Relaxed structures from a DFT study of Au at the coincidence interface of Cu(111) with Ta-terminated WC-type TaN(0001)

They can include metastable forms and reference structures, such as a clean host or a free molecule. Learned potentials proposed many of the starting structures, and made any amorphous part.

A periodic cell (AuCu83N27Ta36), relaxed in r2SCAN with the first 30 atoms held:
147
Lattice="7.5849 4.3791 0 -7.5849 4.3791 0 0 0 25.7241" pbc="T T T"
N 2.486 1.462 21.23
N -0.05 2.927 21.23
N 5.007 2.927 21.23
N -2.579 4.377 21.23
N 2.478 4.377 21.23
N 7.535 4.377 21.23
N -0.042 5.841 21.23
N 5.015 5.841 21.23
N 2.478 7.306 21.23
Ta -0.865 1.463 22.699
Ta -3.431 2.9 22.699
Ta 1.626 2.899 22.699
Ta -5.96 4.403 22.699
Ta -0.904 4.404 22.699
Ta 4.153 4.404 22.699
Ta -3.393 5.842 22.699
Ta 1.664 5.842 22.699
Ta -0.902 7.279 22.699
Cu -1.906 1.466 25.014
Cu 0.795 1.462 24.975
Cu -5.442 3.501 25.014
Cu -0.385 3.5 25.014
Cu 4.672 3.501 25.014
Cu -2.908 3.8 25.014
Cu 2.149 3.8 25.014
Cu -4.434 5.844 25.014
Cu -1.733 5.841 24.975
Cu 0.622 5.845 25.014
Cu 3.324 5.841 24.975
Cu -0.38 8.179 25.014
Cu -0.479 0.78 1.358
Cu -4.217 2.924 1.359
Cu -1.729 2.931 1.353
Cu 0.841 2.925 1.358
Cu 3.328 2.931 1.351
Cu -5.547 5.088 1.362
Cu -0.491 5.089 1.361
Cu 4.567 5.089 1.361
Cu -3.009 5.159 1.359
Cu 2.048 5.16 1.357
Cu -1.689 7.304 1.359
Cu 0.798 7.31 1.354
Cu -2.985 2.201 3.418
Cu -0.457 2.217 3.415
Cu 2.071 2.201 3.416
Cu -6.793 4.395 3.421
Cu -4.256 4.396 3.416
Cu -1.737 4.396 3.42
Cu 0.801 4.399 3.412
Cu 3.321 4.396 3.415
Cu 5.859 4.398 3.414
Cu -2.988 6.594 3.417
Cu -0.46 6.581 3.421
Cu 2.069 6.595 3.418
Cu -1.714 1.489 5.47
Cu 0.808 1.485 5.473
Cu -5.519 3.675 5.481
Cu -2.99 3.673 5.48
Cu -0.46 3.68 5.472
Cu 2.068 3.674 5.471
Cu 4.598 3.678 5.47
Cu -4.25 5.863 5.473
Cu -1.726 5.864 5.478
Cu 0.806 5.866 5.475
Cu 3.335 5.864 5.471
Cu -0.461 8.051 5.482
Cu -0.444 0.757 7.534
Cu -4.256 2.948 7.537
Cu -1.714 2.959 7.536
Cu 0.803 2.954 7.524
Cu 3.339 2.95 7.526
Cu -5.508 5.145 7.536
Cu -2.986 5.136 7.539
Cu 2.076 5.138 7.525
Cu -0.458 5.153 7.533
Cu 4.621 5.155 7.515
Cu -1.73 7.334 7.539
Cu 0.806 7.329 7.55
Cu 3.415 4.444 9.536
Cu -0.458 2.194 9.589
Cu 2.055 2.248 9.577
Cu -2.99 2.263 9.588
Cu -6.736 4.422 9.607
Cu -4.246 4.407 9.601
Cu -1.696 4.427 9.6
Cu 0.784 4.432 9.573
Cu 5.884 4.42 9.6
Cu -2.997 6.573 9.606
Cu -0.489 6.641 9.61
Cu 2.062 6.568 9.607
Cu -1.841 1.495 11.662
Cu 0.806 1.504 11.732
Cu -0.429 3.546 11.663
Cu 4.785 3.54 11.696
Cu -5.453 3.572 11.67
Cu -2.917 3.814 11.696
Au 2.186 3.888 11.719
Cu -4.396 5.825 11.67
Cu -1.745 5.838 11.736
Cu 0.59 5.946 11.704
Cu 3.419 6.01 11.734
Cu -0.361 8.23 11.708
Ta -0.872 1.453 14.016
Ta -3.428 2.904 14.026
Ta -5.963 4.395 14.019
Ta -0.906 4.401 14.02
Ta 4.157 4.401 14.023
Ta -3.394 5.836 14.019
Ta 1.661 5.841 14.022
Ta -0.904 7.276 14.015
Ta 1.608 2.869 14.056
N 2.484 1.454 15.498
N -0.055 2.92 15.498
N 5.004 2.925 15.487
N -2.579 4.377 15.492
N 2.475 4.371 15.49
N 7.531 4.371 15.488
N -0.042 5.838 15.487
N 5.011 5.838 15.489
N 2.477 7.302 15.489
Ta -0.893 1.458 16.915
Ta -3.42 2.919 16.915
Ta 1.636 2.918 16.922
Ta -5.949 4.376 16.915
Ta -0.891 4.378 16.914
Ta 4.165 4.378 16.913
Ta -3.42 5.839 16.914
Ta 1.636 5.838 16.913
Ta -0.891 7.298 16.912
N 2.481 1.459 18.363
N -0.05 2.92 18.363
N 5.008 2.92 18.36
N -2.577 4.379 18.361
N 2.48 4.38 18.361
N 7.536 4.378 18.36
N -0.048 5.839 18.36
N 5.008 5.839 18.361
N 2.479 7.299 18.36
Ta -0.891 1.461 19.808
Ta -3.419 2.921 19.807
Ta 1.638 2.921 19.809
Ta -5.947 4.38 19.808
Ta -0.891 4.38 19.808
Ta 4.166 4.38 19.808
Ta -3.419 5.84 19.808
Ta 1.637 5.84 19.807
Ta -0.89 7.3 19.807

A periodic cell (AuCu83N27Ta36), relaxed in r2SCAN with the first 30 atoms held:
147
Lattice="7.5849 4.3791 0 -7.5849 4.3791 0 0 0 25.7241" pbc="T T T"
N 2.486 1.462 21.23
N -0.05 2.927 21.23
N 5.007 2.927 21.23
N -2.579 4.377 21.23
N 2.478 4.377 21.23
N 7.535 4.377 21.23
N -0.042 5.841 21.23
N 5.015 5.841 21.23
N 2.478 7.306 21.23
Ta -0.865 1.463 22.699
Ta -3.431 2.9 22.699
Ta 1.626 2.899 22.699
Ta -5.96 4.403 22.699
Ta -0.904 4.404 22.699
Ta 4.153 4.404 22.699
Ta -3.393 5.842 22.699
Ta 1.664 5.842 22.699
Ta -0.902 7.279 22.699
Cu -1.906 1.466 25.014
Cu 0.795 1.462 24.975
Cu -5.442 3.501 25.014
Cu -0.385 3.5 25.014
Cu 4.672 3.501 25.014
Cu -2.908 3.8 25.014
Cu 2.149 3.8 25.014
Cu -4.434 5.844 25.014
Cu -1.733 5.841 24.975
Cu 0.622 5.845 25.014
Cu 3.324 5.841 24.975
Cu -0.38 8.179 25.014
Cu -0.494 0.774 1.358
Cu -4.23 2.918 1.361
Cu -1.744 2.926 1.353
Cu 0.826 2.919 1.358
Cu 3.314 2.926 1.351
Cu -5.561 5.082 1.358
Cu -0.506 5.084 1.36
Cu 4.553 5.084 1.361
Cu -3.023 5.153 1.358
Cu 2.034 5.153 1.358
Cu -1.701 7.298 1.361
Cu 0.785 7.303 1.354
Cu -3.011 2.191 3.423
Cu -0.485 2.206 3.414
Cu 2.046 2.191 3.413
Cu -6.817 4.384 3.416
Cu -4.282 4.387 3.412
Cu -1.766 4.388 3.419
Cu 0.774 4.388 3.411
Cu 3.297 4.386 3.417
Cu 5.836 4.389 3.415
Cu -3.012 6.586 3.415
Cu -0.483 6.569 3.423
Cu 2.045 6.58 3.42
Cu -1.753 1.475 5.479
Cu 0.768 1.469 5.466
Cu -5.553 3.653 5.472
Cu -3.032 3.659 5.481
Cu -0.507 3.668 5.466
Cu 2.031 3.66 5.467
Cu 4.569 3.668 5.471
Cu 0.771 5.845 5.479
Cu 3.299 5.845 5.482
Cu -4.283 5.85 5.466
Cu -1.763 5.853 5.479
Cu -0.492 8.038 5.48
Cu -0.499 0.737 7.539
Cu -4.302 2.925 7.545
Cu -1.777 2.939 7.542
Cu 0.722 2.954 7.492
Cu 3.319 2.951 7.501
Cu -5.554 5.1 7.5
Cu -3.029 5.116 7.541
Cu -0.508 5.135 7.537
Cu 2.03 5.115 7.544
Cu 4.567 5.135 7.542
Cu -1.764 7.317 7.539
Cu 0.762 7.3 7.543
Cu -3.058 2.237 9.62
Cu -0.588 2.163 9.614
Au 1.992 2.244 9.633
Cu -6.824 4.348 9.606
Cu -4.281 4.359 9.628
Cu -1.744 4.399 9.613
Cu 5.808 4.39 9.618
Cu 0.718 4.464 9.625
Cu 3.348 4.456 9.626
Cu -2.997 6.544 9.609
Cu -0.534 6.611 9.619
Cu 2.009 6.553 9.617
Cu -1.943 1.468 11.718
Cu -5.508 3.522 11.689
Cu -0.429 3.523 11.684
Cu 4.612 3.513 11.688
Cu -2.959 3.816 11.703
Cu -1.785 5.855 11.748
Cu 0.567 5.875 11.727
Cu 3.297 5.897 11.747
Cu -0.464 8.184 11.69
Cu 0.712 1.456 11.794
Cu 2.093 3.888 11.75
Cu -4.487 5.836 11.798
Ta -0.866 1.459 14.028
Ta -3.424 2.898 14.023
Ta 1.633 2.892 14.028
Ta -5.952 4.403 14.025
Ta -0.893 4.405 14.018
Ta 4.159 4.405 14.017
Ta -3.38 5.838 14.04
Ta 1.667 5.836 14.022
Ta -0.894 7.277 14.022
N 2.493 1.459 15.495
N -0.045 2.925 15.491
N 5.012 2.927 15.493
N -2.571 4.374 15.495
N 2.483 4.374 15.49
N 7.539 4.376 15.492
N -0.036 5.84 15.49
N 5.017 5.84 15.492
N 2.483 7.304 15.491
Ta -0.887 1.461 16.915
Ta -3.414 2.921 16.915
Ta 1.643 2.921 16.916
Ta -5.942 4.379 16.915
Ta -0.885 4.379 16.914
Ta 4.171 4.38 16.914
Ta -3.414 5.84 16.919
Ta 1.642 5.84 16.914
Ta -0.885 7.3 16.915
N 2.484 1.461 18.362
N -0.045 2.922 18.361
N 5.012 2.922 18.362
N -2.573 4.38 18.362
N 2.484 4.38 18.361
N 7.54 4.38 18.361
N -0.044 5.84 18.361
N 5.012 5.84 18.361
N 2.483 7.3 18.361
Ta -0.889 1.461 19.808
Ta -3.417 2.921 19.808
Ta 1.64 2.922 19.808
Ta -5.945 4.38 19.808
Ta -0.888 4.38 19.808
Ta 4.168 4.38 19.808
Ta -3.417 5.841 19.808
Ta 1.639 5.841 19.808
Ta -0.888 7.301 19.808

A periodic cell (AuCu83N27Ta36), relaxed in r2SCAN with the first 30 atoms held:
147
Lattice="7.5849 4.3791 0 -7.5849 4.3791 0 0 0 25.7241" pbc="T T T"
N 2.486 1.462 21.23
N -0.05 2.927 21.23
N 5.007 2.927 21.23
N -2.579 4.377 21.23
N 2.478 4.377 21.23
N 7.535 4.377 21.23
N -0.042 5.841 21.23
N 5.015 5.841 21.23
N 2.478 7.306 21.23
Ta -0.865 1.463 22.699
Ta -3.431 2.9 22.699
Ta 1.626 2.899 22.699
Ta -5.96 4.403 22.699
Ta -0.904 4.404 22.699
Ta 4.153 4.404 22.699
Ta -3.393 5.842 22.699
Ta 1.664 5.842 22.699
Ta -0.902 7.279 22.699
Cu -1.906 1.466 25.014
Cu 0.795 1.462 24.975
Cu -5.442 3.501 25.014
Cu -0.385 3.5 25.014
Cu 4.672 3.501 25.014
Cu -2.908 3.8 25.014
Cu 2.149 3.8 25.014
Cu -4.434 5.844 25.014
Cu -1.733 5.841 24.975
Cu 0.622 5.845 25.014
Cu 3.324 5.841 24.975
Cu -0.38 8.179 25.014
Cu -0.484 0.772 1.36
Cu -4.22 2.915 1.357
Cu -1.733 2.923 1.352
Cu 0.836 2.917 1.36
Cu 3.324 2.921 1.352
Cu -5.551 5.08 1.358
Cu -0.492 5.079 1.361
Cu 2.045 5.149 1.36
Cu 4.563 5.078 1.361
Cu -3.011 5.15 1.357
Cu -1.69 7.295 1.36
Cu 0.797 7.301 1.352
Cu -2.993 2.183 3.415
Cu -0.467 2.202 3.419
Cu 2.064 2.185 3.416
Cu -6.798 4.382 3.415
Cu -4.261 4.382 3.409
Cu -1.741 4.381 3.417
Cu 0.796 4.382 3.42
Cu 3.315 4.376 3.42
Cu 5.852 4.382 3.418
Cu -2.991 6.578 3.414
Cu -0.46 6.565 3.419
Cu 2.064 6.577 3.416
Cu -1.734 1.464 5.477
Cu 0.79 1.467 5.47
Cu -2.996 3.648 5.468
Cu 2.058 3.645 5.482
Cu 4.59 3.648 5.478
Cu -5.526 3.654 5.467
Cu -0.471 3.658 5.482
Cu -4.256 5.843 5.466
Cu -1.722 5.845 5.47
Cu 0.805 5.842 5.481
Cu 3.325 5.831 5.47
Cu -0.464 8.033 5.479
Cu -0.473 0.734 7.535
Cu -4.264 2.89 7.499
Cu -1.73 2.925 7.546
Cu 0.785 2.927 7.544
Cu 3.325 2.921 7.546
Cu -5.545 5.134 7.498
Cu -2.962 5.122 7.499
Cu -0.453 5.121 7.543
Cu 2.066 5.097 7.543
Cu 4.596 5.104 7.534
Cu -1.724 7.307 7.535
Cu 0.801 7.301 7.546
Cu -2.984 2.159 9.603
Cu -0.479 2.161 9.615
Cu 2.014 2.263 9.631
Cu -6.819 4.39 9.603
Au -4.257 4.381 9.646
Cu -1.643 4.388 9.63
Cu 0.799 4.381 9.621
Cu 3.361 4.386 9.614
Cu 5.856 4.381 9.616
Cu 2.026 6.493 9.632
Cu -2.971 6.596 9.604
Cu -0.486 6.598 9.614
Cu 0.779 1.44 11.743
Cu -1.878 1.452 11.695
Cu -0.351 3.497 11.708
Cu 4.674 3.527 11.698
Cu 2.144 3.825 11.707
Cu 0.609 5.82 11.706
Cu 3.356 5.837 11.743
Cu -1.74 5.869 11.743
Cu -0.395 8.162 11.697
Cu -5.461 3.457 11.77
Cu -2.85 3.799 11.768
Cu -4.458 5.886 11.768
Ta -0.866 1.463 14.02
Ta -3.437 2.895 14.035
Ta 1.627 2.9 14.019
Ta -5.962 4.411 14.036
Ta -0.904 4.402 14.019
Ta 4.153 4.402 14.021
Ta -3.386 5.839 14.035
Ta 1.663 5.842 14.018
Ta -0.901 7.28 14.02
N 2.488 1.464 15.495
N -0.051 2.927 15.488
N 5.008 2.927 15.493
N -2.578 4.375 15.495
N 2.477 4.377 15.488
N 7.534 4.378 15.493
N -0.042 5.841 15.488
N 5.013 5.84 15.493
N 2.475 7.307 15.495
Ta -0.891 1.462 16.914
Ta -3.419 2.922 16.918
Ta 1.638 2.923 16.913
Ta -5.947 4.381 16.918
Ta -0.889 4.381 16.913
Ta 4.167 4.381 16.914
Ta -3.418 5.841 16.918
Ta 1.637 5.841 16.913
Ta -0.89 7.301 16.914
N 2.481 1.463 18.362
N -0.048 2.922 18.36
N 5.009 2.923 18.361
N -2.575 4.381 18.362
N 2.48 4.381 18.36
N 7.537 4.381 18.361
N -0.047 5.841 18.36
N 5.01 5.841 18.362
N 2.48 7.301 18.362
Ta -0.89 1.462 19.808
Ta -3.418 2.922 19.808
Ta 1.638 2.922 19.807
Ta -5.947 4.381 19.808
Ta -0.89 4.381 19.808
Ta 4.167 4.381 19.808
Ta -3.419 5.841 19.808
Ta 1.638 5.841 19.807
Ta -0.89 7.301 19.808

A periodic cell (AuCu83N27Ta36), relaxed in r2SCAN with the first 30 atoms held:
147
Lattice="7.5849 4.3791 0 -7.5849 4.3791 0 0 0 25.7241" pbc="T T T"
N 2.486 1.462 21.23
N -0.05 2.927 21.23
N 5.007 2.927 21.23
N -2.579 4.377 21.23
N 2.478 4.377 21.23
N 7.535 4.377 21.23
N -0.042 5.841 21.23
N 5.015 5.841 21.23
N 2.478 7.306 21.23
Ta -0.865 1.463 22.699
Ta -3.431 2.9 22.699
Ta 1.626 2.899 22.699
Ta -5.96 4.403 22.699
Ta -0.904 4.404 22.699
Ta 4.153 4.404 22.699
Ta -3.393 5.842 22.699
Ta 1.664 5.842 22.699
Ta -0.902 7.279 22.699
Cu -1.906 1.466 25.014
Cu 0.795 1.462 24.975
Cu -5.442 3.501 25.014
Cu -0.385 3.5 25.014
Cu 4.672 3.501 25.014
Cu -2.908 3.8 25.014
Cu 2.149 3.8 25.014
Cu -4.434 5.844 25.014
Cu -1.733 5.841 24.975
Cu 0.622 5.845 25.014
Cu 3.324 5.841 24.975
Cu -0.38 8.179 25.014
Cu -0.481 0.772 1.356
Cu -4.218 2.916 1.358
Cu -1.731 2.923 1.351
Cu 0.839 2.916 1.356
Cu 3.327 2.923 1.351
Cu -5.548 5.079 1.357
Cu -0.492 5.079 1.359
Cu 4.565 5.08 1.359
Cu -3.01 5.151 1.357
Cu 2.048 5.15 1.358
Cu -1.688 7.295 1.357
Cu 0.798 7.301 1.351
Cu -2.99 2.186 3.417
Cu -0.462 2.2 3.411
Cu 2.07 2.186 3.412
Cu -6.793 4.379 3.412
Cu -4.258 4.383 3.41
Cu -1.74 4.381 3.416
Cu 0.799 4.381 3.41
Cu 3.321 4.382 3.417
Cu 5.857 4.383 3.41
Cu -2.987 6.581 3.415
Cu -0.459 6.562 3.416
Cu 2.068 6.577 3.417
Cu -1.724 1.465 5.468
Cu 0.803 1.462 5.461
Cu -5.519 3.652 5.468
Cu -2.997 3.653 5.474
Cu -0.466 3.654 5.466
Cu 2.067 3.652 5.47
Cu 4.599 3.659 5.473
Cu -4.249 5.846 5.465
Cu -1.725 5.842 5.474
Cu 0.807 5.836 5.473
Cu 3.332 5.842 5.479
Cu -0.46 8.027 5.467
Cu -0.457 0.726 7.512
Cu -4.262 2.922 7.54
Cu -1.735 2.929 7.525
Cu 0.798 2.926 7.511
Cu 3.345 2.933 7.524
Cu -5.507 5.118 7.51
Cu -2.988 5.113 7.53
Cu -0.456 5.111 7.53
Cu 2.077 5.103 7.54
Cu 4.605 5.123 7.54
Cu -1.721 7.305 7.53
Cu 0.808 7.29 7.524
Cu -0.493 2.182 9.539
Cu 2.079 2.231 9.536
Cu -6.748 4.357 9.537
Cu -3.013 2.223 9.61
Cu -4.253 4.379 9.598
Cu -1.704 4.397 9.586
Cu 0.814 4.379 9.599
Cu 3.376 4.391 9.611
Cu 5.866 4.388 9.599
Cu 2.06 6.535 9.611
Cu -2.98 6.553 9.585
Cu -0.477 6.58 9.585
Cu -0.441 3.604 11.64
Cu -4.294 5.86 11.629
Cu -0.409 8.064 11.639
Cu -1.91 1.456 11.7
Au 0.811 1.464 11.699
Cu -5.404 3.494 11.707
Cu 4.696 3.524 11.69
Cu -2.911 3.794 11.69
Cu 2.168 3.82 11.708
Cu -1.718 5.843 11.735
Cu 0.654 5.83 11.682
Cu 3.337 5.843 11.738
Ta -0.871 1.46 14.037
Ta -3.431 2.901 14.02
Ta 1.626 2.906 14.039
Ta -5.958 4.398 14.039
Ta -0.904 4.403 14.023
Ta 4.152 4.401 14.02
Ta -3.395 5.84 14.02
Ta 1.662 5.841 14.018
Ta -0.905 7.28 14.022
N 2.486 1.462 15.499
N -0.052 2.928 15.499
N 5.005 2.926 15.49
N -2.579 4.377 15.49
N 2.477 4.378 15.493
N 7.533 4.376 15.499
N -0.043 5.842 15.49
N 5.013 5.84 15.492
N 2.478 7.305 15.493
Ta -0.892 1.462 16.92
Ta -3.419 2.922 16.915
Ta 1.638 2.922 16.92
Ta -5.947 4.381 16.92
Ta -0.891 4.381 16.916
Ta 4.166 4.381 16.915
Ta -3.419 5.841 16.915
Ta 1.637 5.841 16.915
Ta -0.891 7.301 16.916
N 2.481 1.462 18.364
N -0.049 2.923 18.364
N 5.008 2.922 18.362
N -2.577 4.381 18.362
N 2.48 4.381 18.362
N 7.536 4.38 18.364
N -0.047 5.841 18.362
N 5.009 5.841 18.363
N 2.48 7.301 18.362
Ta -0.891 1.462 19.809
Ta -3.418 2.922 19.808
Ta 1.638 2.922 19.809
Ta -5.947 4.381 19.809
Ta -0.89 4.381 19.808
Ta 4.167 4.381 19.808
Ta -3.419 5.841 19.808
Ta 1.637 5.841 19.808
Ta -0.89 7.301 19.808

A periodic cell (AuCu84N27Ta36), relaxed in r2SCAN with the first 30 atoms held:
148
Lattice="7.5849 4.3791 0 -7.5849 4.3791 0 0 0 25.7241" pbc="T T T"
N 2.486 1.462 21.23
N -0.05 2.927 21.23
N 5.007 2.927 21.23
N -2.579 4.377 21.23
N 2.478 4.377 21.23
N 7.535 4.377 21.23
N -0.042 5.841 21.23
N 5.015 5.841 21.23
N 2.478 7.306 21.23
Ta -0.865 1.463 22.699
Ta -3.431 2.9 22.699
Ta 1.626 2.899 22.699
Ta -5.96 4.403 22.699
Ta -0.904 4.404 22.699
Ta 4.153 4.404 22.699
Ta -3.393 5.842 22.699
Ta 1.664 5.842 22.699
Ta -0.902 7.279 22.699
Cu -1.906 1.466 25.014
Cu 0.795 1.462 24.975
Cu -5.442 3.501 25.014
Cu -0.385 3.5 25.014
Cu 4.672 3.501 25.014
Cu -2.908 3.8 25.014
Cu 2.149 3.8 25.014
Cu -4.434 5.844 25.014
Cu -1.733 5.841 24.975
Cu 0.622 5.845 25.014
Cu 3.324 5.841 24.975
Cu -0.38 8.179 25.014
Cu -0.499 0.789 1.344
Cu -4.234 2.933 1.346
Cu -1.747 2.939 1.338
Cu 0.822 2.937 1.346
Cu 3.308 2.939 1.335
Cu -5.57 5.097 1.347
Cu -0.511 5.097 1.345
Cu 4.548 5.094 1.347
Cu -3.03 5.169 1.342
Cu 2.03 5.17 1.345
Cu -1.704 7.313 1.349
Cu 0.782 7.319 1.341
Cu -3.019 2.214 3.389
Cu -0.494 2.234 3.389
Cu 2.032 2.221 3.388
Cu -6.83 4.412 3.399
Cu -4.296 4.415 3.384
Cu -1.773 4.415 3.387
Cu 0.767 4.421 3.389
Cu 3.289 4.41 3.391
Cu 5.827 4.411 3.394
Cu -3.024 6.61 3.387
Cu -0.488 6.597 3.398
Cu 2.037 6.613 3.396
Cu -1.769 1.505 5.434
Cu 0.749 1.514 5.434
Cu -5.575 3.703 5.448
Cu -3.046 3.699 5.42
Cu -0.509 3.708 5.428
Cu 2.02 3.706 5.435
Cu 4.552 3.691 5.442
Cu -4.315 5.895 5.425
Cu -1.773 5.892 5.428
Cu 3.29 5.882 5.431
Cu 0.766 5.898 5.451
Cu -0.507 8.07 5.462
Cu -1.791 2.987 7.446
Cu -3.07 5.193 7.436
Cu -0.511 0.788 7.49
Cu -4.323 2.963 7.462
Cu 0.753 3 7.468
Cu 3.268 2.989 7.492
Cu -5.595 5.188 7.487
Cu -0.519 5.199 7.468
Cu 2.023 5.184 7.5
Cu 4.544 5.152 7.478
Cu -1.784 7.355 7.517
Cu 0.748 7.365 7.551
Cu -4.316 4.395 9.428
Cu -1.851 4.501 9.419
Cu -3.058 2.225 9.474
Cu -0.51 2.299 9.463
Cu 0.708 4.489 9.492
Cu 5.82 4.485 9.542
Cu 2.002 2.306 9.566
Cu 3.258 4.447 9.572
Cu -6.809 4.481 9.598
Cu 1.982 6.595 9.627
Cu -3.091 6.676 9.571
Cu -0.58 6.687 9.626
Cu -0.712 3.952 11.419
Cu -1.584 1.662 11.539
Cu -3.037 3.524 11.515
Cu 0.715 2.239 11.718
Cu 3.36 3.127 11.742
Au -4.877 5.196 11.737
Cu 3.784 5.532 11.714
Cu -2.277 5.747 11.68
Cu 5.566 3.684 11.804
Cu 1.605 4.568 11.759
Cu -7.39 4.287 11.924
Cu -0.004 6.238 11.906
Cu 2.174 7.175 11.947
Ta -0.865 1.443 14.013
Ta -3.425 2.896 14.006
Ta 1.662 2.906 14.038
Ta -0.876 4.384 13.975
Ta 4.171 4.377 14.044
Ta -3.393 5.837 14.043
Ta -5.943 4.352 14.095
Ta 1.641 5.824 14.074
Ta -0.881 7.301 14.072
N 2.494 1.454 15.511
N -0.036 2.913 15.482
N 5.014 2.916 15.51
N -2.566 4.373 15.482
N 2.49 4.368 15.512
N 7.542 4.374 15.518
N -0.042 5.829 15.505
N 5.017 5.835 15.492
N 2.49 7.288 15.517
Ta -0.885 1.459 16.918
Ta -3.409 2.915 16.917
Ta 1.643 2.915 16.924
Ta -5.94 4.375 16.94
Ta -0.885 4.372 16.909
Ta 4.174 4.375 16.926
Ta -3.411 5.833 16.925
Ta 1.644 5.832 16.935
Ta -0.885 7.293 16.935
N 2.486 1.459 18.371
N -0.045 2.918 18.363
N 5.012 2.917 18.371
N -2.57 4.375 18.363
N 2.486 4.375 18.371
N 7.54 4.379 18.372
N -0.045 5.833 18.369
N 5.015 5.838 18.365
N 2.488 7.296 18.372
Ta -0.888 1.46 19.811
Ta -3.415 2.919 19.81
Ta 1.64 2.92 19.812
Ta -5.944 4.379 19.815
Ta -0.888 4.378 19.809
Ta 4.169 4.379 19.812
Ta -3.416 5.838 19.812
Ta 1.64 5.838 19.814
Ta -0.888 7.298 19.814

A periodic cell (AuCu84N27Ta36), relaxed in r2SCAN with the first 30 atoms held:
148
Lattice="7.5849 4.3791 0 -7.5849 4.3791 0 0 0 25.7241" pbc="T T T"
N 2.486 1.462 21.23
N -0.05 2.927 21.23
N 5.007 2.927 21.23
N -2.579 4.377 21.23
N 2.478 4.377 21.23
N 7.535 4.377 21.23
N -0.042 5.841 21.23
N 5.015 5.841 21.23
N 2.478 7.306 21.23
Ta -0.865 1.463 22.699
Ta -3.431 2.9 22.699
Ta 1.626 2.899 22.699
Ta -5.96 4.403 22.699
Ta -0.904 4.404 22.699
Ta 4.153 4.404 22.699
Ta -3.393 5.842 22.699
Ta 1.664 5.842 22.699
Ta -0.902 7.279 22.699
Cu -1.906 1.466 25.014
Cu 0.795 1.462 24.975
Cu -5.442 3.501 25.014
Cu -0.385 3.5 25.014
Cu 4.672 3.501 25.014
Cu -2.908 3.8 25.014
Cu 2.149 3.8 25.014
Cu -4.434 5.844 25.014
Cu -1.733 5.841 24.975
Cu 0.622 5.845 25.014
Cu 3.324 5.841 24.975
Cu -0.38 8.179 25.014
Cu -0.481 0.775 1.345
Cu -4.215 2.916 1.344
Cu -1.73 2.923 1.34
Cu 0.84 2.915 1.344
Cu 3.327 2.923 1.337
Cu -5.546 5.078 1.344
Cu -0.494 5.079 1.345
Cu 4.563 5.08 1.345
Cu -3.008 5.153 1.344
Cu 2.044 5.152 1.342
Cu -1.687 7.298 1.343
Cu 0.798 7.303 1.333
Cu -2.986 2.186 3.395
Cu -0.46 2.203 3.395
Cu 2.071 2.184 3.386
Cu -6.791 4.382 3.384
Cu -4.251 4.381 3.384
Cu -1.738 4.381 3.396
Cu 0.795 4.38 3.385
Cu 3.316 4.382 3.387
Cu 5.856 4.39 3.385
Cu -2.986 6.584 3.385
Cu -0.46 6.569 3.384
Cu 2.066 6.578 3.383
Cu -1.721 1.474 5.449
Cu 0.807 1.462 5.429
Cu -5.51 3.65 5.424
Cu 2.058 3.65 5.425
Cu 4.595 3.665 5.424
Cu -4.244 5.841 5.423
Cu -1.724 5.848 5.428
Cu 0.795 5.843 5.424
Cu 3.328 5.842 5.429
Cu -0.459 8.044 5.423
Cu -2.985 3.648 5.45
Cu -0.469 3.654 5.451
Cu 3.335 2.928 7.443
Cu -0.455 0.749 7.489
Cu -4.241 2.918 7.49
Cu 0.792 2.914 7.481
Cu -5.504 5.1 7.452
Cu -2.966 5.111 7.478
Cu -0.468 5.112 7.49
Cu 2.052 5.116 7.454
Cu 4.595 5.136 7.48
Cu -1.711 7.323 7.452
Cu 0.807 7.307 7.457
Cu -1.722 2.927 7.551
Cu 2.077 2.157 9.457
Cu 0.814 4.349 9.51
Cu -6.781 4.384 9.502
Cu -4.216 4.409 9.504
Cu 3.3 4.403 9.459
Cu 5.83 4.405 9.507
Cu -2.95 6.602 9.453
Cu -0.451 6.574 9.5
Cu 2.074 6.582 9.503
Cu -0.466 2.146 9.623
Cu -3.023 2.235 9.625
Cu -1.668 4.403 9.622
Cu 2.045 3.429 11.505
Cu 4.425 3.791 11.504
Cu -4.037 5.93 11.496
Cu 1.299 1.117 11.681
Cu 2.79 5.595 11.682
Cu -1.665 6.431 11.675
Au 0.804 7.298 11.686
Cu -4.467 3.59 11.771
Cu 6.662 4.599 11.777
Cu 0.222 4.959 11.779
Cu -2.56 1.803 11.936
Cu -0.337 2.751 11.936
Cu -2.274 4.2 11.931
Ta 1.619 2.908 13.999
Ta -5.949 4.381 14.042
Ta 4.163 4.404 13.999
Ta -3.398 5.83 13.996
Ta 1.638 5.84 14.043
Ta -0.891 7.299 14.041
Ta -0.898 1.458 14.085
Ta -3.418 2.929 14.083
Ta -0.884 4.375 14.085
N 2.482 1.461 15.485
N -0.044 2.92 15.517
N 5.008 2.923 15.485
N -2.578 4.385 15.516
N 2.479 4.38 15.486
N 7.538 4.377 15.514
N -0.046 5.844 15.514
N 5.005 5.838 15.516
N 2.476 7.301 15.514
Ta -0.89 1.46 16.938
Ta -3.421 2.921 16.938
Ta 1.641 2.921 16.916
Ta -5.946 4.382 16.926
Ta -0.89 4.383 16.938
Ta 4.164 4.378 16.915
Ta -3.42 5.844 16.915
Ta 1.638 5.839 16.926
Ta -0.892 7.301 16.926
N 2.482 1.463 18.364
N -0.044 2.922 18.372
N 5.007 2.922 18.364
N -2.578 4.384 18.372
N 2.481 4.379 18.364
N 7.538 4.379 18.372
N -0.047 5.843 18.372
N 5.007 5.838 18.372
N 2.479 7.301 18.372
Ta -0.89 1.462 19.815
Ta -3.418 2.922 19.815
Ta 1.639 2.922 19.81
Ta -5.946 4.381 19.812
Ta -0.89 4.381 19.815
Ta 4.166 4.38 19.81
Ta -3.419 5.842 19.81
Ta 1.638 5.84 19.812
Ta -0.89 7.301 19.812
